Computed values

Compound	Space group	Method	Signed inversion gap at the HSE06 level (positive if normal, negative if inverted) [eV]
InGaGe2Te	Imma	HSE06 with spin-orbit coupling	-0.59